## PrMgSn (I4/mmm)
r2SCAN results
PDOS(EF) of praseodymium 5d orbitals per eV per atom of Pr: 0.83
PDOS(EF) of tin 5s orbitals per eV per atom of Sn: 0.011
PDOS(EF) of tin 5p orbitals per eV per atom of Sn: 0.27

## ReNb (Pm-3m)
r2SCAN results
PDOS(EF) of niobium 4d orbitals per eV per atom of Nb: 0.15
PDOS(EF) of rhenium 5d orbitals per eV per atom of Re: 0.18

## CaRhSi4 (C2/m)
r2SCAN results
PDOS(EF) of calcium 3d orbitals per eV per atom of Ca: 0.18
PDOS(EF) of rhodium 4d orbitals per eV per atom of Rh: 0.35
PDOS(EF) of silicon 3p orbitals per eV per atom of Si: 0.24

## In5La4Ge2 (P2/m)
r2SCAN results
PDOS(EF) of lanthanum 5d orbitals per eV per atom of La: 0.78
PDOS(EF) of lanthanum 4f orbitals per eV per atom of La: 0.073
PDOS(EF) of indium 5s orbitals per eV per atom of In: 0.050
PDOS(EF) of indium 5p orbitals per eV per atom of In: 0.38
PDOS(EF) of germanium 4s orbitals per eV per atom of Ge: 0.021
PDOS(EF) of germanium 4p orbitals per eV per atom of Ge: 0.16

## CuMnCaGe2 (I-4m2)
r2SCAN results
PDOS(EF) of calcium 3d orbitals per eV per atom of Ca: 0.14
PDOS(EF) of manganese 3d orbitals per eV per atom of Mn: 0.27
PDOS(EF) of copper 3d orbitals per eV per atom of Cu: 0.069
PDOS(EF) of germanium 4s orbitals per eV per atom of Ge: 0.022
PDOS(EF) of germanium 4p orbitals per eV per atom of Ge: 0.21

## Ga3Zn2Ca3 (Cmcm)
r2SCAN results
PDOS(EF) of calcium 3d orbitals per eV per atom of Ca: 0.46
PDOS(EF) of zinc 3d orbitals per eV per atom of Zn: 0.014
PDOS(EF) of gallium 4s orbitals per eV per atom of Ga: 0.033
PDOS(EF) of gallium 4p orbitals per eV per atom of Ga: 0.78

## Y6Se2S3 (R-3m)
r2SCAN results
PDOS(EF) of yttrium 4d orbitals per eV per atom of Y: 0.78
PDOS(EF) of selenium 4p orbitals per eV per atom of Se: 0.074
PDOS(EF) of sulfur 3p orbitals per eV per atom of S: 0.073

## ordered BaIn0.5Ga1.5Sn2 (P-4m2)
r2SCAN results
PDOS(EF) of tin 5p orbitals per eV per atom of Sn: 0.30

## Mn2ZnSe4 (Fd-3m)
r2SCAN results
PDOS(EF) of zinc 3d orbitals per eV per atom of Zn: 0.015
PDOS(EF) of manganese 3d orbitals per eV per atom of Mn: 0.36
PDOS(EF) of selenium 4p orbitals per eV per atom of Se: 0.46

## PtPdLaSb2 (P4/nmm)
r2SCAN results
PDOS(EF) of lanthanum 5d orbitals per eV per atom of La: 0.34
PDOS(EF) of lanthanum 4f orbitals per eV per atom of La: 0.082
PDOS(EF) of palladium 4d orbitals per eV per atom of Pd: 0.19
PDOS(EF) of platinum 5d orbitals per eV per atom of Pt: 0.15
PDOS(EF) of antimony 5s orbitals per eV per atom of Sb: 0.023
PDOS(EF) of antimony 5p orbitals per eV per atom of Sb: 0.23

## CrMn3Na3Se8 (R-3m)
r2SCAN results
PDOS(EF) of manganese 3d orbitals per eV per atom of Mn: 0.40
PDOS(EF) of chromium 3d orbitals per eV per atom of Cr: 0.13
PDOS(EF) of selenium 4p orbitals per eV per atom of Se: 0.39

## CuRh5W4 (Pmmm)
r2SCAN results
PDOS(EF) of tungsten 5d orbitals per eV per atom of W: 0.76
PDOS(EF) of rhodium 4d orbitals per eV per atom of Rh: 0.39
PDOS(EF) of copper 3d orbitals per eV per atom of Cu: 0.21

## Ga4NiCo2Mn (R-3m)
r2SCAN results
PDOS(EF) of manganese 3d orbitals per eV per atom of Mn: 0.28
PDOS(EF) of cobalt 3d orbitals per eV per atom of Co: 0.48
PDOS(EF) of nickel 3d orbitals per eV per atom of Ni: 0.24
PDOS(EF) of gallium 4s orbitals per eV per atom of Ga: 0.033
PDOS(EF) of gallium 4p orbitals per eV per atom of Ga: 0.15

## Zn5CuLa2 (Cmcm)
r2SCAN results
PDOS(EF) of lanthanum 5d orbitals per eV per atom of La: 1.43
PDOS(EF) of lanthanum 4f orbitals per eV per atom of La: 0.14
PDOS(EF) of copper 3d orbitals per eV per atom of Cu: 0.11
PDOS(EF) of zinc 3d orbitals per eV per atom of Zn: 0.011

## Ga5Pt2Sr (Immm)
r2SCAN results
PDOS(EF) of strontium 4d orbitals per eV per atom of Sr: 0.19
PDOS(EF) of platinum 5d orbitals per eV per atom of Pt: 0.18
PDOS(EF) of gallium 4s orbitals per eV per atom of Ga: 0.042
PDOS(EF) of gallium 4p orbitals per eV per atom of Ga: 0.23

## Ir3Ca3Ge8 (C2/m)
r2SCAN results
PDOS(EF) of calcium 3d orbitals per eV per atom of Ca: 0.16
PDOS(EF) of iridium 5d orbitals per eV per atom of Ir: 0.31
PDOS(EF) of germanium 4s orbitals per eV per atom of Ge: 0.056
PDOS(EF) of germanium 4p orbitals per eV per atom of Ge: 0.22

## Tl3Mn2HfTe6 (C2/m)
r2SCAN+rVV10 results
PDOS(EF) of thallium 6s orbitals per eV per atom of Tl: 0.099
PDOS(EF) of thallium 6p orbitals per eV per atom of Tl: 0.067
PDOS(EF) of manganese 3d orbitals per eV per atom of Mn: 0.19
PDOS(EF) of hafnium 5d orbitals per eV per atom of Hf: 0.19
PDOS(EF) of tellurium 5s orbitals per eV per atom of Te: 0.006
PDOS(EF) of tellurium 5p orbitals per eV per atom of Te: 0.40

## AuPtPd (C2/m)
r2SCAN results
PDOS(EF) of palladium 4d orbitals per eV per atom of Pd: 0.95
PDOS(EF) of platinum 5d orbitals per eV per atom of Pt: 1.30
PDOS(EF) of gold 5d orbitals per eV per atom of Au: 0.26

## Ta5Ti2 (I4/mmm)
r2SCAN results
PDOS(EF) of titanium 3d orbitals per eV per atom of Ti: 1.23
PDOS(EF) of tantalum 5d orbitals per eV per atom of Ta: 1.02

## AlInAu2Sr (I-4m2)
r2SCAN results
PDOS(EF) of strontium 4d orbitals per eV per atom of Sr: 0.56
PDOS(EF) of gold 5d orbitals per eV per atom of Au: 0.12
PDOS(EF) of indium 5s orbitals per eV per atom of In: 0.056
PDOS(EF) of indium 5p orbitals per eV per atom of In: 0.60
PDOS(EF) of aluminum 3p orbitals per eV per atom of Al: 0.61

## ordered Ag3Ga0.5Al0.5 (P4/mmm)
r2SCAN results
PDOS(EF) of silver 4d orbitals per eV per atom of Ag: 0.053
PDOS(EF) of gallium 4s orbitals per eV per atom of Ga: 0.087
PDOS(EF) of gallium 4p orbitals per eV per atom of Ga: 0.63
PDOS(EF) of aluminum 3p orbitals per eV per atom of Al: 0.53

## Sn6PdBa (P4/mmm)
r2SCAN results
PDOS(EF) of barium 5d orbitals per eV per atom of Ba: 0.55
PDOS(EF) of palladium 4d orbitals per eV per atom of Pd: 0.28
PDOS(EF) of tin 5s orbitals per eV per atom of Sn: 0.15
PDOS(EF) of tin 5p orbitals per eV per atom of Sn: 0.39

## Y2NiPd (P21/m)
r2SCAN results
PDOS(EF) of yttrium 4d orbitals per eV per atom of Y: 0.84
PDOS(EF) of nickel 3d orbitals per eV per atom of Ni: 0.34
PDOS(EF) of palladium 4d orbitals per eV per atom of Pd: 0.11

## ordered BaMg2Sn1.5Ge0.5 (P-4m2)
r2SCAN results
PDOS(EF) of barium 5d orbitals per eV per atom of Ba: 0.18
PDOS(EF) of tin 5s orbitals per eV per atom of Sn: 0.023
PDOS(EF) of tin 5p orbitals per eV per atom of Sn: 0.50
PDOS(EF) of germanium 4s orbitals per eV per atom of Ge: 0.063
PDOS(EF) of germanium 4p orbitals per eV per atom of Ge: 0.50